- NH2/H-terminated AlN(10-10) (one NH2 on each surface Al, one H on each surface N), band of the antisymmetric deformation of CH3 bonded to N (mixed with the antisymmetric deformation of CH3 bonded to C; scissor of CH2 bonded to C and N; 7 modes per cell) at the reacting site after the step N-H* + Hf(NEtMe)4 → N-Hf(NEtMe)3* + HNEtMe, supercell cross-section 0.9 nm²: rev-vdW-DF2 (remark: not checked against measurements; the product may have lower forms) IR band intensity per simulation cell (electric field along the surface normal) 4.4 km/mol